Calculated properties

* bare Mo(110), surface Mo atom (bonded to 10 Mo, and to C of the adsorbate; level with the adsorbate-free surface's top heavy atom) beside intact adsorbed Ta(NMe2)5, coverage 0.89 per nm²: r2SCAN ΔSCF on r2SCAN+rVV10 geometries (remark: its lab check passed, but had no case like this; partly dissociated, with a bond stretched by over 18%; at best metastable, as a reacted form is lower) EB(Mo 3d5/2) (EF = 0, calibrated to one experimental line) 227.68 eV, Mo 3d5/2 core-level shift with respect to the substrate line -0.22 eV, ΔBE_initial(Mo 3d5/2) vs. substrate peak -0.09 eV, Mo 3d5/2 final-state shift vs. the substrate line -0.13 eV